DFT results

Si (Ia-3, no. 206) (uniaxial strain ∥ [111]: +1.2%) was studied in GFN1-xTB (tight binding), where its energy relative to the unstrained cell equals 0.893 meV/atom and its uniaxial stress, positive in tension equals 1.201 GPa.
Al2GaIn3Sb6 (P31m, no. 157) (+1.5% biaxial strain in (0001), no Poisson relaxation) was studied in LDA, where its energy relative to the unstrained cell equals 5.204 meV/atom and its mean in-plane stress, positive in tension equals 1.728 GPa.
Within SCAN+rVV10, huanzalaite (MgO4W) ((001) plane strained biaxially by -2%) is found to have an energy relative to the unstrained cell of 8.901 meV/atom and a mean in-plane stress, positive in tension of -6.434 GPa.
In3Ga2As5 (R3m) (+3% biaxial strain in the (0001) plane, other dimensions held) was studied in SevenNet-l3i5 (machine-learned potential), where its energy relative to the unstrained cell equals 16.75 meV/atom and its mean in-plane stress, positive in tension equals 3.067 GPa.
Föppl-structure LiO (uniaxial strain ∥ [11-20]: -1%) was studied in r2SCAN, where its energy relative to the unstrained cell equals 0.514 meV/atom and its uniaxial stress, positive in tension equals -1.584 GPa.
Within r2SCAN, BGaP2 (P3m1, no. 156) ((0001) plane strained biaxially by -3%) is found to have an energy relative to the unstrained cell of 25.22 meV/atom and a mean in-plane stress, positive in tension of -9.010 GPa.
Within WC, CaF2 (Fm-3m, no. 225) (under uniaxial strain of +1.5% in the [110] direction, other dimensions fixed) is found to have an energy relative to the unstrained cell of 0.871 meV/atom and a uniaxial stress, positive in tension of 2.002 GPa.
Ga2NP (R3m, no. 160) ((0001) plane strained biaxially by -3%) was studied in PBEsol, where its energy relative to the unstrained cell equals 21.46 meV/atom and its mean in-plane stress, positive in tension equals -7.574 GPa.